First-principles data

crystal, system, functional, remark, result
SiH2Cl2* dissociation into SiH2Cl* and Cl* on Si-terminated Mo3Si(110) with 17.7 preadsorbed Mo atoms per nm², surface cell area 1.35 nm², harmonic transition-state theory on RPBE//rev-vdW-DF2, "an adsorbed state may be short-lived; it may split as it lands; may be too fast, as any rise to the separated fragments isn't counted; a reactant or product has no intact minimum; further bonds break past the saddle", base-10 logarithm of the forward reaction rate constant in s⁻¹ at 200 °C 12.4; base-10 logarithm of the forward reaction rate constant in s⁻¹ at 300 °C 12.5; base-10 logarithm of the forward reaction rate constant in s⁻¹ at 400 °C 12.5
reaction Ru(Me-amd)(CO)2* → Ru(Me-amd)(CO)* + CO* on Ru(0001), "Me-amd: N,N'-dimethylacetamidinate", harmonic transition-state theory on rev-vdW-DF2, this method missed its lab check on barriers; a ligand is bound by another atom than usual, base-10 logarithm of the forward reaction rate constant in s⁻¹ at 200 °C 7.8; base-10 logarithm of the forward reaction rate constant in s⁻¹ at 300 °C 8.8; base-10 logarithm of the forward reaction rate constant in s⁻¹ at 400 °C 9.5
CH3OH* dissociating to CH3O* + H* on Al/Cu-terminated θ-CuAl2(101), -, harmonic transition-state theory on optB88-vdW//rev-vdW-DF2, the same calculation in rev-vdW-DF2 missed its lab check on barriers, "base-10 logarithm of the forward reaction rate constant in s⁻¹ at 200 °C 10.3; base-10 logarithm of the forward reaction rate constant in s⁻¹ at 300 °C 10.7; base-10 logarithm of the forward reaction rate constant in s⁻¹ at 400 °C 11.1; common logarithm of the rate constant of the back reaction in s⁻¹ per site, at 300 °C and unit coverages 1.5; log10 of the fraction of gas-phase collisions with the surface that lead to reaction at 300 °C -0.1"
reaction Hf(CH3O)* + H* → Hf* + CH3OH* on Si-terminated HfSi(210) (axes b < c < a), -, harmonic transition-state theory on r2SCAN+rVV10//rev-vdW-DF2, "the same calculation in rev-vdW-DF2 missed its lab check on barriers; the saddle is only one stage's, and another may be higher; the barrier may be too low, as DFT didn't follow the whole path; DFT didn't follow the whole path", "log10(kf/s⁻¹) at 200 °C, per site at unit coverages -14.2; log10(kf/s⁻¹) at 300 °C, per site at unit coverages -9.4; log10(kf/s⁻¹) at 400 °C, per site at unit coverages -5.9; common logarithm of the rate constant of the back reaction in s⁻¹ per site, at 300 °C and unit coverages 6.2"
reaction Ru(chd)(CO)3* → Ru(CO)3* + chd* on Al-terminated RuAl(100) precovered with 22.3 Ru per nm², "1.61 nm² cell, chd: 1,3-cyclohexadiene", harmonic transition-state theory on r2SCAN+rVV10//rev-vdW-DF2, "the same calculation in rev-vdW-DF2 missed its lab check on clean surfaces' barriers; the surface itself rearranges; may include the slab's own magnetism; the layer rearranges into a higher form than its reference, and a lower one may exist; an adsorbate's ring lies on the surface, and has nearly left its metal; it may split as it lands; the barrier may be too high, as the path starts above the reactants' lowest state; the program warned about an electronic state; the search may have missed a lower arrangement of the layer; may be too fast, as any rise to the separated fragments isn't counted", base-10 logarithm of the forward reaction rate constant in s⁻¹ at 200 °C 8.9; base-10 logarithm of the forward reaction rate constant in s⁻¹ at 300 °C 9.7; base-10 logarithm of the forward reaction rate constant in s⁻¹ at 400 °C 10.2
CHCHC(a) → CHC(a) + CH(a) on oxygen-precovered iridium (211) at 5.5 O nm⁻², surface cell area 1.09 nm², harmonic transition-state theory on optB88-vdW//rev-vdW-DF2, the same calculation in rev-vdW-DF2 missed its lab check on clean surfaces' barriers, "base-10 logarithm of the forward reaction rate constant in s⁻¹ at 200 °C -2.1; base-10 logarithm of the forward reaction rate constant in s⁻¹ at 300 °C 0.6; base-10 logarithm of the forward reaction rate constant in s⁻¹ at 400 °C 2.5; common logarithm of the rate constant of the back reaction in s⁻¹ per site, at 300 °C and unit coverages -2.3"
CCO* dissociation to C2* + O* on CHC/Rh(111) with 3.0 CHC species/nm², surface cell area 1.01 nm², harmonic transition-state theory on RPBE//rev-vdW-DF2, -, "base-10 logarithm of the forward reaction rate constant in s⁻¹ at 200 °C -19.7; base-10 logarithm of the forward reaction rate constant in s⁻¹ at 300 °C -14.1; base-10 logarithm of the forward reaction rate constant in s⁻¹ at 400 °C -10.2; common logarithm of the rate constant of the back reaction in s⁻¹ per site, at 300 °C and unit coverages -0.1"
cleavage of SiH2I2* into SiHI2* + H* on a δ-Ni2Si(100) slab (cell axes b < a < c) terminated by Ni and pre-covered by 13.4 Si per nm², surface cell area 1.05 nm², harmonic transition-state theory on rev-vdW-DF2, this method missed its lab check on clean surfaces' barriers; the surface itself rearranges, "base-10 logarithm of the forward reaction rate constant in s⁻¹ at 200 °C 9.3; base-10 logarithm of the forward reaction rate constant in s⁻¹ at 300 °C 9.8; base-10 logarithm of the forward reaction rate constant in s⁻¹ at 400 °C 10.3; common logarithm of the rate constant of the back reaction in s⁻¹ per site, at 300 °C and unit coverages -2.4; log10 of the fraction of gas-phase collisions with the surface that lead to reaction at 300 °C -1.8"
the reaction SiH3N(CH3)2* → SiH2N(CH3)2* + H* on Si-terminated tetragonal MoSi2(112) precovered with 3.6 (Cp) per nm², 1.65 nm² cell, harmonic transition-state theory on optB88-vdW//rev-vdW-DF2, "the same calculation in rev-vdW-DF2 missed its lab check on clean surfaces' barriers; the layer rearranges into a higher form than its reference, and a lower one may exist; the search may have missed a lower arrangement of the layer; may be too fast, as any rise to the separated fragments isn't counted", "base-10 logarithm of the forward reaction rate constant in s⁻¹ at 200 °C -2.7; base-10 logarithm of the forward reaction rate constant in s⁻¹ at 300 °C -0.5; base-10 logarithm of the forward reaction rate constant in s⁻¹ at 400 °C 1.0; log10 of the reactive sticking probability at 300 °C, assuming no blocking by the layer -12.6"
elementary step HCOOH* → HCO* + OH* over Mo(321) at a PhEt precoverage of 1.2 per nm², "1.67 nm² cell, PhEt: ethylbenzene", harmonic transition-state theory on r2SCAN+rVV10//rev-vdW-DF2, the same calculation in rev-vdW-DF2 missed its lab check on clean surfaces' barriers, "base-10 logarithm of the forward reaction rate constant in s⁻¹ at 200 °C 10.0; base-10 logarithm of the forward reaction rate constant in s⁻¹ at 300 °C 10.5; base-10 logarithm of the forward reaction rate constant in s⁻¹ at 400 °C 10.9; common logarithm of the rate constant of the back reaction in s⁻¹ per site, at 300 °C and unit coverages -6.2"
the reaction CH3CHCHC* → CH2CHCHC* + H* on Al/Cu-terminated η2-CuAl(001) (axes b < c < a), -, harmonic transition-state theory on r2SCAN+rVV10//rev-vdW-DF2, the same calculation in rev-vdW-DF2 missed its lab check on barriers, "base-10 logarithm of the forward reaction rate constant in s⁻¹ at 200 °C 1.7; base-10 logarithm of the forward reaction rate constant in s⁻¹ at 300 °C 3.7; base-10 logarithm of the forward reaction rate constant in s⁻¹ at 400 °C 5.0; common logarithm of the rate constant of the back reaction in s⁻¹ per site, at 300 °C and unit coverages 3.9"
Ni(CH2CHCH)* → Ni* + CH2CHCH* on the Al/Ni-terminated NiAl(110) surface with 6.4 Al(CH3) nm⁻² preadsorbed, surface cell area 0.94 nm², harmonic transition-state theory on RPBE//rev-vdW-DF2, "the layer rearranges into a higher form than its reference, and a lower one may exist; an adsorbed state may be short-lived", "base-10 logarithm of the forward reaction rate constant in s⁻¹ at 200 °C 7.8; base-10 logarithm of the forward reaction rate constant in s⁻¹ at 300 °C 8.7; base-10 logarithm of the forward reaction rate constant in s⁻¹ at 400 °C 9.4; common logarithm of the rate constant of the back reaction in s⁻¹ per site, at 300 °C and unit coverages 9.8"
reaction Al(CH3)2(Cp)* → Al(CH3)(Cp)* + CH3* on Al-terminated Ni2Al3(10-11), -, harmonic transition-state theory on optB88-vdW//rev-vdW-DF2, "the same calculation in rev-vdW-DF2 missed its lab check on barriers; an adsorbate's ring lies on the surface, and has nearly left its metal", base-10 logarithm of the forward reaction rate constant in s⁻¹ at 200 °C 8.4; base-10 logarithm of the forward reaction rate constant in s⁻¹ at 300 °C 9.6; base-10 logarithm of the forward reaction rate constant in s⁻¹ at 400 °C 10.4
"SiH3CH3* dissociation to SiH2CH3* and H* on CH3CH(CH3)O-precovered (4.4 nm⁻²), Si-terminated C54-TiSi2(111)", surface cell area 1.36 nm², harmonic transition-state theory on rev-vdW-DF2, "this method missed its lab check on clean surfaces' barriers; the surface itself rearranges; the layer rearranges into a lower form than its reference; an adsorbed state may be short-lived; the layer has a lower arrangement that the search missed; the saddle has no imaginary mode on a rigid slab; counts from the reactant's rearranged layer; the top may be too high, as its layer is in a higher form than the reactant's; the search may have missed a lower arrangement of the layer; may be too fast, as any rise to the separated fragments isn't counted; a reactant or product has no intact minimum", base-10 logarithm of the forward reaction rate constant in s⁻¹ at 200 °C -3.6; base-10 logarithm of the forward reaction rate constant in s⁻¹ at 300 °C -1.3; base-10 logarithm of the forward reaction rate constant in s⁻¹ at 400 °C 0.3
the reaction Si2Cl6* → SiCl2SiCl3* + Cl* on Co/Si-terminated CoSi(100) precovered with 3.4 CO per nm², 1.17 nm² cell, harmonic transition-state theory on r2SCAN+rVV10//rev-vdW-DF2, "the same calculation in rev-vdW-DF2 missed its lab check on clean surfaces' barriers; the slab's lower magnetic state isn't used; may be too fast, as any rise to the separated fragments isn't counted", base-10 logarithm of the forward reaction rate constant in s⁻¹ at 200 °C 11.5; base-10 logarithm of the forward reaction rate constant in s⁻¹ at 300 °C 11.6; base-10 logarithm of the forward reaction rate constant in s⁻¹ at 400 °C 11.8